Computed values

According to HSE06 ΔSCF on r2SCAN+rVV10 geometries, a surface Hf atom (bonded to 6 O, and to S of the adsorbate; 1.6 Å below the adsorbate-free surface's top heavy atom) beside intact adsorbed COS on hydroxylated m-HfO<sub>2</sub>(-111) with terminal and bridging OH coverages of 2.3 and 2.3 nm⁻² (coverage 0.76 per nm²) (remark: its lab check passed, but had no case like this; at best metastable, as a reacted form is lower; less sure for a transition metal in a compound) has a Hf 4f7/2 chemical shift referenced to the substrate's own Hf 4f7/2 line of 0.18 eV.

According to PBEsol ΔSCF on r2SCAN+rVV10 geometries, a Hf atom (bonded to 4 N, and to O of the surface) of intact adsorbed Hf(NEtMe)4 on bare (100) face of MgO (coverage 0.71 per nm²) (remark: not checked against measurements; less sure for a transition metal in a compound) has a chemical shift of the Hf 4f7/2 binding energy relative to hafnium bonded to 4 nitrogen atoms in gaseous tetrakis(ethylmethylamido)hafnium of -0.05 eV.